Computed values

r²SCAN on PBEsol geometries predicts that random substitution of tungsten by molybdenum in W (Im3̄m) (25.0 per 100 lattice sites) has an approximate W share of the projected DOS at the Fermi level of 72 % and an approximate Mo share of the projected DOS at the Fermi level of 28 %.

r²SCAN on PBEsol geometries predicts that random substitution of silicon by tin in NiSi (Pnma) (3.1 per 100 lattice sites, or 6% of the Si sites) has an approximate Ni share of the projected DOS at the Fermi level of 80 %, an approximate Si share of the projected DOS at the Fermi level of 18 % and an approximate Sn share of the projected DOS at the Fermi level of 2 %.

r²SCAN on PBEsol geometries predicts that non-crystalline Ti₄₈Si₁₂O₄₀ (melt-quenched) (remark: a learned potential made the glass) has an approximate Ti contribution to the projected density of states at the Fermi level of 93 %, an approximate Si contribution to the projected density of states at the Fermi level of 2 % and an approximate O contribution to the projected density of states at the Fermi level of 6 %.

r²SCAN on PBEsol geometries gives random substitution of aluminum by yttrium in Al₃Y (P6₃/mmc) (6.2 per 100 lattice sites, or 8% of the Al sites) an approximate Y share of the projected DOS at the Fermi level of 77 % and an approximate Al share of the projected DOS at the Fermi level of 23 %.

r²SCAN on PBEsol geometries gives randomly placed Ag atoms on Al sites in NiAl (Pm-3m) (2.8 per 100 lattice sites, or 6% of the Al sites) an approximate Ni share of the projected DOS at the Fermi level of 91 %, an approximate Al share of the projected DOS at the Fermi level of 8 % and an approximate Ag share of the projected DOS at the Fermi level of 2 %.

r²SCAN on PBEsol geometries predicts that amorphous Ta60Ti15N25 (melt-quenched) (remark: a learned potential made the glass) has an approximate Ta contribution to the projected density of states at the Fermi level of 76 %, an approximate Ti contribution to the projected density of states at the Fermi level of 21 % and an approximate N contribution to the projected density of states at the Fermi level of 3 %.

r²SCAN on PBEsol geometries gives random substitution of ruthenium by copper in Ru (P6₃/mmc) (3.1 per 100 lattice sites) an approximate Ru share of the projected DOS at the Fermi level of 98 % and an approximate Cu share of the projected DOS at the Fermi level of 2 %.

r²SCAN on PBEsol geometries predicts that chemical (antisite) disorder in ZrSi₂ (Cmcm) (long-range order parameter 0.49, where 1 is ordered and 0 random) (remark: the lattice partly rebuilt itself on relaxing; a cell changed shape, which a film might not allow; not fully relaxed) has an approximate Zr share of the projected DOS at the Fermi level of 70 % and an approximate Si share of the projected DOS at the Fermi level of 30 %.

r²SCAN on PBEsol geometries predicts that non-crystalline Ir₃₅Ta₆₅ (melt-quenched) (remark: not fully relaxed; a learned potential made the glass) has an approximate Ir contribution to the projected density of states at the Fermi level of 28 % and an approximate Ta contribution to the projected density of states at the Fermi level of 72 %.

r²SCAN on PBEsol geometries gives amorphous Ti60B15N25 (melt-quenched) (remark: some light atoms bonded to each other; a learned potential made the glass) an approximate Ti contribution to the projected density of states at the Fermi level of 95 %, an approximate B contribution to the projected density of states at the Fermi level of 2 % and an approximate N contribution to the projected density of states at the Fermi level of 3 %.

r²SCAN on PBEsol geometries gives non-crystalline Ti₃₆Si₅₄N₁₀ (melt-quenched) (remark: a learned potential made the glass) an approximate Ti contribution to the projected density of states at the Fermi level of 83 %, an approximate Si contribution to the projected density of states at the Fermi level of 15 % and an approximate N contribution to the projected density of states at the Fermi level of 2 %.

r²SCAN on PBEsol geometries predicts that amorphous Ti30Al45N25 (melt-quenched) (remark: its elements have begun to separate, so it may depend on the cell's size; a learned potential made the glass) has an approximate Ti contribution to the projected density of states at the Fermi level of 83 %, an approximate Al contribution to the projected density of states at the Fermi level of 10 % and an approximate N contribution to the projected density of states at the Fermi level of 7 %.

r²SCAN on PBEsol geometries predicts that random substitution of rhodium by molybdenum in Rh (Fm3̄m) (2.9 per 100 lattice sites) has an approximate Rh share of the projected DOS at the Fermi level of 98 % and an approximate Mo share of the projected DOS at the Fermi level of 2 %.

r²SCAN on PBEsol geometries predicts that random substitution of iridium by sulfur in Ir (Fm3̄m) (2.9 per 100 lattice sites) (remark: not fully relaxed) has an approximate Ir share of the projected DOS at the Fermi level of 100 % and an approximate S share of the projected DOS at the Fermi level of 0.0 %.

r²SCAN on PBEsol geometries gives O atoms randomly occupying interstitial sites in Ni₂Al₃ (P3̄m1) (6.0 per 100 lattice sites, begun near sites of Ni, with those atoms pushed between the sites instead) (remark: not fully relaxed) an approximate Al share of the projected DOS at the Fermi level of 14 %, an approximate Ni share of the projected DOS at the Fermi level of 84 % and an approximate O share of the projected DOS at the Fermi level of 2 %.

r²SCAN on PBEsol geometries predicts that random substitution of cobalt by chlorine in CoSi₂ (Fm3̄m) (12.1 per 100 lattice sites, or 36% of the Co sites) (remark: the lattice partly rebuilt itself on relaxing; a cell changed shape, which a film might not allow; not fully relaxed) has an approximate Co share of the projected DOS at the Fermi level of 62 %, an approximate Si share of the projected DOS at the Fermi level of 34 % and an approximate Cl share of the projected DOS at the Fermi level of 5 %.